Computed values

TiBa₄P₄ (No. 218) / HSE06 / ΔEf -1.24 eV/atom
Cu3Au-type Pt₃Mn / r2SCAN / ρ_calc 17.79 g/cc / energy above the lowest-energy combination of other phases -40 meV atom⁻¹ / atomisation energy per atom 5.56 eV/atom / density of states at the Fermi level 0.72 per eV per atom
Ga6Se7 (P21/m) / r2SCAN+rVV10 / ΔEf -0.51 eV/atom
(121)-oriented WTaCsO₆ surface (No. 74) / r2SCAN (remark: may be polar) / surface energy γ 1.09 J m⁻²
MgY₂Se₄ spinel / r2SCAN / shear elastic modulus 21 GPa / elastic modulus 57 GPa
Al₁₀Si₂O₁₉ (No. 6) / r2SCAN / V/N 11.2 Å^3/atom
(101̄0)-oriented GaAu₂Mg surface (No. 194) / r2SCAN / surface energy γ 1.09 J m⁻²
Pt₃Ge₂ (No. 62) / r2SCAN / bulk modulus B 186 GPa
Ni₅Co₅Fe₂ (No. 12) / r2SCAN / shear elastic modulus 86 GPa / elastic modulus 226 GPa
Pt₂₄PbCa₇O₄₈ (No. 65) / r2SCAN / bulk modulus B 206 GPa
Ni₄SrO₈ (No. 2) / r2SCAN+U / ρ_calc 4.58 g/cc
skutterudite Ir₂Sn₃S₃ / r2SCAN / shear elastic modulus 67 GPa / elastic modulus 168 GPa